Calculated properties

Q: What does r2SCAN meta-GGA give for CaCuSi (space group P-6m2)?
A: The magnetic moment is 0.0 μB per atom.

Q: What does r2SCAN+rVV10 give for Ba2Mn4As2Te3 (space group I4/mmm)?
A: The magnetic moment is 0.0 μB per atom.